DFT results

According to RPBE, the L12 Al3Sc Σ5 (210)[001] symmetric tilt boundary with Mo replacing Sc (0.89 solute atoms per nm²) (remark: not checked against measurements) has a segregation energy at the most favorable site relative to the corresponding bulk Al3Sc site, negative if segregating of -0.39 eV.